First-principles data

## Hf₂TaSe₄Te₂ [P3m1], substitutional arsenic impurity at the tellurium site (next to 3 Hf), 1 in 8
optB88-vdW results
electronic density of states near the Fermi level (within about 0.4 eV): 0.361 states/eV per atom

## Re3SnS4Te4 [R3m], Se substituting for Te (next to 2 Re and 1 Sn), 1 in 16
HSE06 results
electronic density of states near the Fermi level (within about 0.4 eV): 0.322 states/eV per atom

## NbAu2 [P6/mmm], Zn substituting for Nb, 1 in 9
r2SCAN+SOC results
electronic density of states near the Fermi level (within about 0.4 eV): 0.394 states/eV per atom

## Mg₃Pt₃Zn₂ [P6₃/mcm], substitutional aluminum impurity at the zinc site, 1 in 8
GAM results
electronic density of states near the Fermi level (within about 0.4 eV): 0.387 states/eV per atom

## Hf₃ZnGa₃ [C2/m], substitutional germanium impurity at the gallium site (next to 1 Ga, 5 Hf and 3 Zn), 1 in 18
r2SCAN results
electronic density of states near the Fermi level (within about 0.4 eV): 0.444 states/eV per atom

## TaSiC₂ [P4̄m2]
PBEsol results
electronic density of states near the Fermi level (within about 0.4 eV): 0.277 states/eV per atom

## LaPd₄Ga [Cmmm], substitutional indium impurity at the gallium site, 1 in 6
PBEsol results
electronic density of states near the Fermi level (within about 0.4 eV): 0.354 states/eV per atom

## Au₆Si [P4/mmm], neutral interstitial nitrogen atom, 28-atom cell
HSE06 results
electronic density of states near the Fermi level (within about 0.4 eV): 0.254 states/eV per atom

## InBPAs [Pmm2]
HSE12s results
electronic density of states near the Fermi level (within about 0.4 eV): 0.021 states/eV per atom

## ScHfRhZn [F4̄3m], neutral antisite hafnium on the zinc sublattice, 32-atom cell
HSE06 results
electronic density of states near the Fermi level (within about 0.4 eV): 0.550 states/eV per atom

## HfPTe [C2/m]
PBEsol results
electronic density of states near the Fermi level (within about 0.4 eV): 0.150 states/eV per atom

## AgZn₂Ga [P4/mmm], substitutional cobalt impurity at the zinc site, 1 in 16
HSE06 results
remark: doubtful: the k-mesh, or the interpolation on it, may be too coarse
electronic density of states near the Fermi level (within about 0.4 eV): 0.221 states/eV per atom

## IrIn₆ [P4/mmm], substitutional nickel impurity at the iridium site, 1 in 4
r2SCAN+rVV10 results
electronic density of states near the Fermi level (within about 0.4 eV): 0.442 states/eV per atom

## FeAl₃Si₂ [I4cm]
PBEsol results
electronic density of states near the Fermi level (within about 0.4 eV): 0.246 states/eV per atom

## ordered CoAs₀.₂₅Sb₀.₇₅ [Pmm2], substitutional tin impurity at the arsenic site, 1 in 4
PBEsol results
electronic density of states near the Fermi level (within about 0.4 eV): 0.713 states/eV per atom

## Ca₂RuZn₃ [R3̄m], neutral interstitial hydrogen atom, 24-atom cell
HSE06 results
electronic density of states near the Fermi level (within about 0.4 eV): 0.386 states/eV per atom